α-SnO in P4/nmm, #129, (Vac_{Sn}–Hᵢ) defect complex, q = -1 by DFT (r2SCAN) => atoms-in-molecules (AIM) charge of one oxygen atom 1.5 Å from the defect's center -1.35 e, atoms-in-molecules (AIM) charge of one oxygen atom 2.3 Å from the defect's center -1.29 e, atoms-in-molecules (AIM) charge of one oxygen atom 2.4 Å from the defect's center -1.30 e, atoms-in-molecules (AIM) charge of one oxygen atom 2.7 Å from the defect's center -1.29 e, mean Bader charge on 2 Sn atoms at 3.1 Å from the defect centre 1.32 e, atoms-in-molecules (AIM) charge of one tin atom 3.4 Å from the defect's center 1.31 e
amorphous phase of In-Ga-Zn-O with 1:4:1 cation stoichiometry, O atom (neighbours Ga at 1.86 Å (which has 4 O), Ga at 1.92 Å (5 O), In at 2.09 Å (5 O)), quenched structure 2, no defects by LAK ΔSCF on r2SCAN geometries (remark: not checked against measurements; a learned potential made the glass) => O 1s XPS binding energy shift vs. the mean over O atoms in the defect-free film 0.30 eV
amorphous phase of In-Ga-Zn-O with 10:1:1 cation stoichiometry, O atom (neighbours In at 2.05 Å (which has 4 O), In at 2.05 Å (5 O), In at 2.07 Å (5 O)), no defects, quench #3, broadening = 1 eV, energy calibrated to expt. ZnO peak by LAK with a full core hole on r2SCAN geometries (remark: not checked against measurements; a learned potential made the glass) => O K-edge XAS peak cross-section (1st of 3 peaks) 0.76 Mb, cross section at the 2nd of 3 maxima in the O K-edge NEXAFS 0.78 Mb, O K-edge XANES peak cross-section (peak 3 of 3) 0.76 Mb
gas-phase reaction CuCl(py) → CuCl + pyridine, py: pyridine by PBE0-D3(BJ) => d(Cu-N) to the leaving ligand in the reactant 1.881 angstrom, sum of Wiberg-Mayer bond orders to the leaving ligand 0.34, relaxed bond force constant k_relaxed for the bond that dissociates 187 N/m, net Bader charge on the leaving group in the reactant 0.12 e, electronic dissociation energy to unrelaxed fragments 193 kJ mol⁻¹
gaseous InFI, name: fluoroiodoindium by PBE0-D3(BJ)//ωB97X-D3(BJ) (remark: not checked against measurements) => vertical ionisation energy (VIE) 8.85 eV, AIE 8.06 eV, adiabatic EA 3.14 eV
amorphous InGaZnO₄ (a-InGaZnO₄), In atom (with a share of the trapped electrons; neighbours O at 2.15, 2.18, 2.25 and 2.29 Å; nearest metal In at 2.82 Å; 4.57 Å from the defect) at interstitial H (charge -1; as a hydroxyl; nearest metals In at 2.5 Å, In at 2.5 Å, In at 2.6 Å, Zn at 2.9 Å and Ga at 3.1 Å) by HSE06 ΔSCF on r2SCAN geometries (remark: not checked against measurements; a learned potential made the glass; metals trap two of the electrons, and in HSE06 such forms are almost never as stable as charge +1; includes a lasting rearrangement of the glass; without the cell's charged background, about 0.2 eV higher per unit of positive charge) => In 3d XPS binding energy shift vs. the mean over In atoms in the defect-free film -0.29 eV
clean W(110), bis(diethylamino)silane adsorbed on a full inhibitor layer of aniline (bound by aniline → C6H6N* + ½ H2; 2.0 per nm²), 1.48 nm² surface unit cell by transition-state theory on rev-vdW-DF2//r2SCAN+rVV10 (remark: not checked against measurements; with estimated vibrations) => molecular desorption activation energy from the local Arrhenius slope at 250 °C 1.78 eV, log10 k_des (k_des in s⁻¹) for desorption of the intact molecule at 150 °C -0.8, log10 k_des (k_des in s⁻¹) for desorption of the intact molecule at 250 °C 3.3, log10 k_des (k_des in s⁻¹) for desorption of the intact molecule at 350 °C 6.1
bare α-quartz SiO2(0001), closed by siloxane bridges, reaction Hf(NEtMe)4 → Hf(NEtMe)3* + NEtMe* (dissociative adsorption), 1.44 nm² cell by r2SCAN+rVV10 => net Bader charge of the reacting Si atom at the saddle point 3.27 e, net Bader charge of the reacting O atom at the saddle point -1.54 e, net Bader charge of the reacting Hf atom at the saddle point 2.44 e, net Bader charge of the reacting N atom at the saddle point -1.53 e
S-site Ru in free-standing 2H-MoS₂ single layer by hybrid DFT (HSE06) (remark: a hybrid suits the metal reservoir poorly; not checked against measurements) => formation energy when neutral (from hcp Ru and α-S) 4.18 eV
SiClF₃* → SiF₃* + Cl* on the Mo/Si-terminated (110) surface of tetragonal MoSi₂ by optB88-vdW//rev-vdW-DF2 (remark: not checked against measurements) => reaction energy E_rxn, non-interacting separate adsorbates -1.25 eV
GaP in F-43m, perfect screw dislocation, Burgers vector 1/2⟨110⟩, line along ⟨110⟩, core structure: glide set, reconstructed with a double period, dipole array with cores 19 Å apart by HSE06 on r2SCAN geometries (remark: this method missed its lab check) => topmost filled level measured from the top of the bulk valence band, at a bulk gap of 2.23 eV 0.17 eV, LUMO energy above the bulk valence-band edge, with a bulk bandgap of 2.23 eV 1.85 eV
the reaction NH2N* → NH2* + N* on Mo(321) by r2SCAN+rVV10//rev-vdW-DF2 (remark: the same calculation in rev-vdW-DF2 missed its lab check) => forward barrier Ea,fwd, referenced to the adsorbed reactant 0.56 eV
Mg-substituted Pbca ZrO₂ (antipolar orthorhombic), Mg/(all cations) = 3.12%, compensating O vacancy site fraction = 1.56%, Zr₃₁MgO₆₃ SQS supercell, one configuration, matched to the polar phase's (001) plane at 0% biaxial strain, own lowest-energy orientation by r2SCAN+rVV10 (remark: not checked against measurements) => ΔE relative to the polar Pca2_1 film -9.3 meV per formula unit
otherwise clean Si(001)-2×1, with its top three layers of Ge, reaction H* + H* → H2(g) (recombinative desorption) at the two atoms of one dimer (Ge-H and Ge-H), surface cell area 2.36 nm² by r2SCAN+rVV10 (remark: not checked against measurements; other bonds change too; the surface rearranged as it relaxed) => reaction energy ΔEr to the isolated products 1.20 eV, reaction energy ΔE before by-product desorption, products adsorbed 1.13 eV, E_des (product) 0.07 eV
NiSi in Pnma, #62, stoichiometric compound by r2SCAN + transition-state theory with r2SCAN vibrations (remark: this method missed its lab check on diffusion in compounds; a lower path may exist) => Ea of the formula-unit net-transport diffusivity (not tracer) at 300 °C, ∥ b 3.35 eV, base-10 logarithm of the formula-unit diffusion coefficient for net, non-tracer transport along [010], in cm²/s, at 100 °C -44.6, base-10 logarithm of the formula-unit diffusion coefficient for net, non-tracer transport along [010], in cm²/s, at 300 °C -28.8, base-10 logarithm of the formula-unit diffusion coefficient for net, non-tracer transport along [010], in cm²/s, at 400 °C -24.4, pre-exponential factor of the net-transport (non-tracer) diffusion coefficient of whole formula units along the b axis 5 cm²/s, activation volume of the effective mass-transport diffusion coefficient of complete formula units, non-tracer, ∥ b 0.77 atomic volumes
TiN(001)/a-HfO₂/TiN(001) stack, model's 28 O atoms bonded to four Hf in the amorphous HfO2 in a stack by PBEsol on r2SCAN geometries (remark: atoms' shifts narrowly missed their lab check; one small model of the interface; the stack has a lower, rebuilt form; the shift's zero is unsure by a few tenths of an eV) => mean initial-state ΔEB(O 1s) relative to the mean EB at 3–5.5 Å from the metal in amorphous HfO₂ 0.17 eV, minimum initial-state O 1s core-level shift relative to the mean line in amorphous HfO₂ 3 to 5.5 Å from the metal -0.22 eV, O 1s ΔBE (initial state, max) vs. the a-HfO₂ average at 3–5.5 Å from the metal 0.70 eV
aqueous conversion of [CoCl(OH)(H2O)3] (trigonal bipyramidal, quartet) to [CoCl(OH)(H2O)2] (tetrahedral, quartet), atom balance closed with H2O(liq) by ωB97M-V/SMD//B3LYP-D4 with no outer waters (remark: not checked against measurements) => ΔG⦵ at 25 °C -1.4 kJ mol⁻¹
gas-phase reaction Al(CH3CH(CH2)CH3)2Cl → Al(CH3CH(CH2)CH3)2 + Cl by a collision-limit estimate on ωB97M-V//PBE0-D3(BJ) with Lindemann falloff (remark: not checked against measurements) => log10 of the upper limit to the rate constant in s⁻¹ at 300 °C in 100 Pa of N₂ -31.1
cation–anion codoped Pca2₁ HfO₂ (Sc on 3.12% of cation sites, F on 1.56% of anion sites), zero external stress, one special quasi-random Hf₃₁ScO₆₃F cell, domain-wall-free switching with interchange of the spacer and polar layers by DFT (r2SCAN) (remark: not checked against measurements) => energy of the switched state referenced to the as-built state, dopants staying on the same sites 15.9 meV per formula unit, ferroelectric polarization Ps along c, half of the total reversal 2P_s 51.1 μC/cm2
m-HfO₂, point defect Mg_{Hf}, charge 0, C1 symmetry, local vibrational mode: the only one, mainly a stretch of O-O by DFT (r2SCAN) (remark: may lie within the host's longitudinal optical band) => fraction of the mode's kinetic energy localized on the defect's O atom 0.51, fractional contribution to the kinetic energy of the mode from one oxygen atom located 1.49 Å from the defect oxygen 0.49
bare Ir(111), C atom (in C6H14NSi; bonded to H, N and 2 C; one of 2 alike) of reacted SiH3(NiPr2) (split into C6H14NSi (on Ir) and 3 × H (on Ir)), coverage 0.98 per nm² by RPBE ΔSCF on r2SCAN+rVV10 geometries (remark: not checked against measurements; other products may be lower; the hole is probably overscreened in this small cell; a charge-transfer final state, so the main line may lie higher) => core-level C 1s binding-energy shift (relative to C bonded to H, N and 2 C in gaseous SiH3(NiPr2), after adding the adsorbate-free surface's work function) 0.00 eV
gaseous SiH3Ph by PBE0-D3(BJ) => electric dipole moment 0.96 D, highest occupied molecular orbital eigenvalue, ε_HOMO -7.42 eV, calculated HOMO–LUMO gap 6.66 eV, zero-point correction 303.2 kJ mol⁻¹, standard absolute molar entropy, 298 K 336 J/(mol K), wavenumber of the strongest IR-active mode in the harmonic approximation 923 1/cm
Cu2O(100) with 5.6 bridging OH per nm² (a model of copper's native oxide), reaction HfCl4 → HfCl3* + Cl* at a full inhibitor layer of butanethiol (bound by BuSH + OH* → C4H9S* + H2O; 5.6 per nm²), less one molecule per cell,, 1.43 nm² cell by optB88-vdW//r2SCAN+rVV10 (remark: not checked against measurements; from a constrained structure, not a true saddle; the top may be a constrained point on the way into the layer) => energy of the transition state with respect to the separated reactants 0.46 eV, transition-state energy difference between the inhibited and uninhibited surfaces (inhibited − uninhibited, each at its best site) 1.44 eV
Ru(CH₃C(CH)C(CH₂)CH₃)* on Ru(10-15) by r2SCAN+rVV10//rev-vdW-DF2 (remark: the same calculation in rev-vdW-DF2 missed its lab check) => formation energy relative to Ru(s), CH₄(g) and H₂(g) 4.13 eV
manganese at the coincidence-lattice interface between Cu(111) and the Al-terminated (0001) face of wurtzite-structure AlN, A = 0.72 nm² per solute, coincidence lattice of 13:9 surface meshes, azimuthal rotation 13.9°, AlN strained by -2.2% and -2.2% by DFT (PBEsol) (remark: not checked against measurements; an idealized interface, with no sites tried inside the AlN) => segregation energy at the most stable site, relative to a substitutional site in bulk Cu (negative = favorable segregation) -0.06 eV
Ga-Zn-O in the amorphous phase (Ga:Zn at. ratio 1:5), Zn atom (neighbours O at 1.89, 1.99 and 2.08 Å; H at 1.56 Å; nearest metal Zn at 2.80 Å; 1.56 Å from the defect) at an O vacancy holding one H (charge -1; as H on metal; the missing O was bonded to 4 Zn; nearest metals Zn at 1.7 Å, Zn at 2.1 Å, Zn at 2.2 Å, Zn at 2.7 Å and Ga at 3.1 Å) by HSE06 ΔSCF on r2SCAN geometries (remark: not checked against measurements; a learned potential made the glass; it may ionize in a larger cell; metals trap two of the electrons, and in HSE06 such forms are almost never as stable as charge +1; without the cell's charged background, about 0.2 eV higher per unit of positive charge) => Zn 2p XPS binding energy shift vs. the mean over Zn atoms in the defect-free film -0.40 eV
rutile TiO2 with 2 La for Ti and 2 Cl for O in 8 formula units, lowest arrangement found, stress-free, space group P1 by HSE06 on r2SCAN+rVV10 geometries (remark: not checked against measurements; the rutile cell is probably only metastable; the rutile cell is partly reconstructed) => calculated VBM–CBM gap 4.24 eV
oxygen vacancy near the a-Al₂O₃/a-InGaZn₄O₇ interface, 1.3 Å into the amorphous Al2O3 from interface 2, total charge +2, reaction: H in the O vacancy + H on a nearby anion → the vacancy + H2 by r2SCAN + harmonic transition-state theory (remark: one path at one site in one model; may include a change elsewhere in the stack; the reactants have a lower arrangement; only H's modes are counted; no tunnelling; not checked against measurements) => kH/kD for the forward reaction at 125 °C 3.5, kH/kD for the forward reaction at 400 °C 2.3
amorphous In-Zn oxide (In:Zn = 5:1), O atom (bonded to 4 In at 2.17 to 2.29 Å), defect-free, quenched sample 2 by LAK on r2SCAN geometries (remark: such values missed their lab check; a learned potential made the glass) => ¹⁷O QCC (C_Q) 2.56 MHz
TiSi₂ in Fddd, #70, C54 structure, axes b < a < c, in biaxial tension in (010), equal strains in the plane, free along its normal by DFT (r2SCAN) => effective elastic constant of the slowest sound wave at a biaxial strain of 6% 64.0 GPa, effective elastic constant of the slowest sound wave at a biaxial strain of 8% 55.1 GPa
Pca2₁ Hf₀.₅Zr₀.₅O₂ with 6.25% Ce on the cation sites, (111) film with εxx = εyy = 0% in the film plane, one Hf₁₅Zr₁₅Ce₂O₆₄ SQS supercell, homogeneous reversal via space group Pbcm, O atoms traversing the cation planes by r2SCAN+rVV10 (remark: this method missed its lab check; real films switch at far lower fields) => intrinsic coercive field from the maximum slope of the switching path, forward 15.3 MV/cm, intrinsic Ec from the steepest slope of the path (backward) 15.5 MV/cm
Se-site Ru in free-standing 2H-WSe₂ single layer by hybrid DFT (HSE06) (remark: such sites, shapes and spins missed their lab check) => total spin magnetization for charge state -1 1 Bohr magnetons, distance from Ru to the nearest W atom, charge state q = -1 2.53 angstrom, Bader net charge on ruthenium in charge state -1 -0.24 e